First-principles data

rev-vdW-DF2 gives HCO adsorbed on Ir(111) precovered with 1.9 hfac per nm² (1.61 nm² cell, hfac: hexafluoroacetylacetonate) a minimum adsorbate–surface C–Ir distance of 1.96 Å, a minimum adsorbate–surface O–Ir distance of 2.15 Å, a C-H bond length of the adsorbed species of 1.11 Å and a C-O bond length of the adsorbed species of 1.26 Å.